the gas-phase abstraction Ni(tmeda)Cl2 + H → Ni(CH3N(CH3)CH2CHN(CH3)CH3)Cl2 + H2, tmeda: tetramethylethylenediamine by PBE0-D3(BJ)//ωB97X-D3(BJ) (remark: the same calculation in ωB97M-V missed its lab check on activation energies; spin-contaminated) → activation enthalpy at 298 K relative to the separated reactants on the doublet surface 43.6 kJ mol⁻¹
gas-phase reaction GeH3(iBu) → GeH4 + Me2C=CH2 by r²SCAN-D4//PBE0-D3(BJ) (remark: not checked against measurements) → one-step activation enthalpy at 298 K 347.4 kJ mol⁻¹
gas-phase reaction Ir(hfac)(chd) + H2 → IrH(chd) + Hhfac, chd: 1,3-cyclohexadiene, hfac: hexafluoroacetylacetonato by ωB97M-V//PBE0-D3(BJ) (remark: not checked against measurements; the saddle lies below the separated products; oxidative addition wasn't searched) → enthalpy of activation, ΔH‡, at T = 298 K for a single step, with separated reactants as the zero of enthalpy 99.2 kJ mol⁻¹, single-step Gibbs energy of the transition state relative to separated reactants at 298 K and 1 bar 131 kJ mol⁻¹, single-step Gibbs energy of the transition state relative to separated reactants at 500 K and 1 bar 154 kJ mol⁻¹, single-step Gibbs energy of the transition state relative to separated reactants at 700 K and 1 bar 178 kJ mol⁻¹
the gas-phase protolysis Pt(CH2CHCH2)2 + HCl → Pt(CH2CHCH2)Cl + CH3CHCH2 by CCSD(T)//ωB97X-D3(BJ) (remark: the same calculation in ωB97M-V missed its lab check on activation energies; a lower saddle may exist; its basis overbinds saddles with such heavy atoms, so the barrier is probably too low) → Δ‡H at 298 K (singlet PES, referenced to separated reactants) 80.8 kJ mol⁻¹
the gas-phase protolysis AlH(CH3)2 + HCOOH → Al(HCOO)(CH3)2 + H2 by ωB97M-V//ωB97X-D3(BJ) (remark: this method missed its lab check on activation energies; part of the path wasn't followed, so the barrier may be higher) → Δ‡H at 298 K (singlet PES, referenced to separated reactants) -106.6 kJ mol⁻¹
gas-phase reaction ZnH(OEt) → ZnH2 + MeCHO by CCSD(T)//PBE0-D3(BJ) (remark: not checked against measurements) → one-step activation enthalpy at 298 K 139.8 kJ mol⁻¹
vapor-phase oxidative addition (OA) step RhCl(PF3) + CH3CH2I → Rh(C2H5)ClI(PF3) by r²SCAN-D4//ωB97X-D3(BJ) (remark: the same calculation in ωB97M-V missed its lab check on activation energies; backside and radical paths weren't searched) → enthalpy barrier at 298 K with respect to the free reactants on the triplet potential energy surface -33.6 kJ mol⁻¹
gas-phase reaction CoHI → Co + HI by r²SCAN-D4//ωB97M-V (remark: not checked against measurements; the saddle lies below the separated products; spin-orbit coupling is treated only roughly) → one-step activation enthalpy at 298 K 188.1 kJ mol⁻¹
the gas-phase reaction AlH2(iPr) → AlH + C3H8 by PBE0-D3(BJ) (remark: not checked against measurements) → one-step activation enthalpy at 298 K 214.1 kJ mol⁻¹, single-step entropy of the transition state relative to the reactants at 298 K and 1 bar -16 J/(mol K)
gas-phase reaction Ni(acac)2 + HF → NiF(acac) + Hacac, acac: acetylacetonato by CCSD(T)//PBE0-D3(BJ) (remark: not checked against measurements; the saddle lies below the separated products; a ground state's spin is unsure; the products need a change of spin; the barrier from the reactants' complex may be much higher) → enthalpy of activation, ΔH‡, at T = 298 K for a single step, with separated reactants as the zero of enthalpy 61.6 kJ mol⁻¹
ligand-exchange pathway from GaF3 + SiH2Cl2 to GaClF2 + SiH2ClF in the gas phase by PBE0-D3(BJ)//ωB97X-D3(BJ) (remark: not checked against measurements) → Δ‡H at 298 K (singlet PES, referenced to separated reactants) -32.3 kJ mol⁻¹
gas-phase reaction CH3N(CH3)CHO → HN(CH3)2 + CO by r²SCAN-D4//PBE0-D3(BJ) (remark: the same calculation in ωB97M-V missed its lab check on main-group barriers) → ΔH‡(298 K), single step 324.0 kJ mol⁻¹
gas-phase reaction MgH2 + NH3 → MgH(NH2) + H2 by r²SCAN-D4//PBE0-D3(BJ) (remark: not checked against measurements; the barrier from the reactants' complex may be much higher) → enthalpy of activation, ΔH‡, at T = 298 K for a single step, with separated reactants as the zero of enthalpy -9.7 kJ mol⁻¹
the gas-phase reaction Al(CH3CH(CH2)CH3)2(EtCp) → AlH(CH3CH(CH2)CH3)(EtCp) + CH3C(CH2)CH3 by ωB97M-V//PBE0-D3(BJ) (remark: this method missed its lab check on main-group barriers) → ΔH‡(298 K), single step 141.9 kJ mol⁻¹
gas-phase reaction Si(nPr)(OMe)3 + HF → SiF(OMe)3 + C3H8 by CCSD(T)//PBE0-D3(BJ) (remark: not checked against measurements; the barrier from the reactants' complex may be much higher) → enthalpy of activation, ΔH‡, at T = 298 K for a single step, with separated reactants as the zero of enthalpy 141.2 kJ mol⁻¹
gas-phase reaction Sb(NEtMe)3 + H2O → Sb(NEtMe)2(OH) + HNEtMe by PBE0-D3(BJ) (remark: not checked against measurements; the barrier from the reactants' complex may be much higher) → enthalpy of activation, ΔH‡, at T = 298 K for a single step, with separated reactants as the zero of enthalpy 16.6 kJ mol⁻¹, entropy of the transition state relative to the separated reactants at 298 K and 1 bar, single step -157 J/(mol K)
reaction of InF3 with Si2H6 to form In(SiH3)F2 and SiH3F in the gas phase by r²SCAN-D4//ωB97X-D3(BJ) (remark: not checked against measurements) → Δ‡H at 298 K (singlet PES, referenced to separated reactants) -0.6 kJ mol⁻¹
HfCl4 + SiCl3 → HfCl3 + SiCl4 (abstraction, gas phase) by CCSD(T)//ωB97X-D3(BJ) (remark: the same calculation in ωB97M-V missed its lab check on activation energies; the saddle lies below the separated products; strong spin-orbit coupling is left out; its basis overbinds saddles with such heavy atoms, so the barrier is probably too low) → activation enthalpy at 298 K relative to the separated reactants on the doublet surface 34.3 kJ mol⁻¹
gas-phase reaction AlMe2(NEtMe) → AlHMe2 + MeN=CHMe by CCSD(T)//PBE0-D3(BJ) (remark: not checked against measurements; the saddle lies below the separated products) → one-step activation enthalpy at 298 K 149.2 kJ mol⁻¹
gas-phase reaction HCl + Si(CH3)(OSiH3)3 → CH4 + SiCl(OSiH3)3, second reactant: a molecular model of a methyl; surface modeled: a low-k organosilicate by PW6B95-D3(BJ)//ωB97X-D3(BJ) (remark: not checked against measurements) → Δ‡H at 298 K (singlet PES, referenced to separated reactants) 148.4 kJ mol⁻¹
protonolysis reaction WCl6(g) + CH3OH(g) → W(CH3O)Cl5(g) + HCl(g) by ωB97M-V//ωB97X-D3(BJ) (ωB97X-V for some structures) (remark: this method missed its lab check on activation energies; part of the path wasn't followed, so the barrier may be higher) → Δ‡H at 298 K (singlet PES, referenced to separated reactants) 59.5 kJ mol⁻¹
ligand-exchange pathway from Ni(CH2CHCH2)2 + Si2H6 to NiH(CH2CHCH2) + CH2CHCH2SiH2SiH3 in the gas phase by ωB97M-V//ωB97X-D3(BJ) (remark: not checked against measurements; the saddle lies below the separated products) → Δ‡H at 298 K (singlet PES, referenced to separated reactants) 63.3 kJ mol⁻¹
the gas-phase reaction TiCp(OMe)3 → TiCpH(OMe)2 + HCHO by ωB97M-V//PBE0-D3(BJ) (remark: not checked against measurements) → one-step activation enthalpy at 298 K 225.0 kJ mol⁻¹, Δ‡G (one step, 298 K, 1 bar) 232 kJ mol⁻¹, Δ‡G (one step, 500 K, 1 bar) 234 kJ mol⁻¹, Δ‡G (one step, 700 K, 1 bar) 236 kJ mol⁻¹
the gas-phase reaction Hf(NEtMe)4 + H2O → Hf(NEtMe)3(OH) + HNEtMe by r²SCAN-D4//PBE0-D3(BJ) (remark: not checked against measurements; the reactants first form a complex; the barrier from the reactants' complex may be much higher) → enthalpy of activation, ΔH‡, at T = 298 K for a single step, with separated reactants as the zero of enthalpy -27.6 kJ mol⁻¹
SiCl3 + HCl abstraction channel of the gas-phase Cl + SiHCl3 reaction by PBE0-D3(BJ)//ωB97X-D3(BJ) (remark: the same calculation in ωB97M-V missed its lab check on activation energies) → activation enthalpy at 298 K relative to the separated reactants on the doublet surface -5.1 kJ mol⁻¹
gas-phase addition Nb((CH3)3CN)(N(CH3)2)3 + SiH4 → NbH(SiH3NC(CH3)3)(N(CH3)2)3 by PW6B95-D3(BJ)//ωB97X-D3(BJ) (remark: not checked against measurements) → Δ‡H at 298 K (singlet PES, referenced to separated reactants) 48.7 kJ mol⁻¹
ligand-exchange pathway from NbCl5 + SiH(CH3)3 to NbHCl4 + SiCl(CH3)3 in the gas phase by r²SCAN-D4//ωB97X-D3(BJ) (remark: not checked against measurements) → Δ‡H at 298 K (singlet PES, referenced to separated reactants) 46.0 kJ mol⁻¹
the gas-phase reaction Sn(OEt)4 + H2O → Sn(OH)(OEt)3 + EtOH by ωB97M-V//PBE0-D3(BJ) (remark: not checked against measurements; the saddle lies below the separated products; the reactants first form a complex; the barrier from the reactants' complex may be much higher) → enthalpy of activation, ΔH‡, at T = 298 K for a single step, with separated reactants as the zero of enthalpy -13.4 kJ mol⁻¹, single-step Gibbs energy of the transition state relative to separated reactants at 298 K and 1 bar 36 kJ mol⁻¹, single-step Gibbs energy of the transition state relative to separated reactants at 500 K and 1 bar 68 kJ mol⁻¹, single-step Gibbs energy of the transition state relative to separated reactants at 700 K and 1 bar 100 kJ mol⁻¹
reaction of IrCl3 with Si2H6 to form Ir(SiH3)Cl2 and SiH3Cl in the gas phase by ωB97M-V//ωB97X-D3(BJ) (remark: not checked against measurements; strong spin-orbit coupling is left out) → enthalpy barrier at 298 K with respect to the free reactants on the triplet potential energy surface -50.7 kJ mol⁻¹
gas-phase reaction SiH3(NMe2) + H2O → SiH3(OH) + HNMe2 by ωB97M-V//PBE0-D3(BJ) (remark: not checked against measurements; the barrier from the reactants' complex may be much higher) → enthalpy of activation, ΔH‡, at T = 298 K for a single step, with separated reactants as the zero of enthalpy 62.1 kJ mol⁻¹, single-step Gibbs energy of the transition state relative to separated reactants at 298 K and 1 bar 109 kJ mol⁻¹, single-step Gibbs energy of the transition state relative to separated reactants at 500 K and 1 bar 142 kJ mol⁻¹, single-step Gibbs energy of the transition state relative to separated reactants at 700 K and 1 bar 174 kJ mol⁻¹
the gas-phase oxygen transfer Ir(acac)(CO) + N2O → IrO(acac)(CO) + N2, acac: acetylacetonate by r²SCAN-D4//ωB97X-D3(BJ) (remark: the same calculation in ωB97M-V missed its lab check on activation energies; strong spin-orbit coupling is left out) → Δ‡H at 298 K (singlet PES, referenced to separated reactants) -10.7 kJ mol⁻¹
the gas-phase reaction W((CH3)3CN)2(N(CH3)2)2 → WH((CH3)3CN)2(N(CH3)2) + CH3NCH2 by optB88-vdW//PBE0-D3(BJ) (remark: the same calculation in ωB97M-V missed its lab check on main-group barriers) → ΔH‡(298 K), single step 188.4 kJ mol⁻¹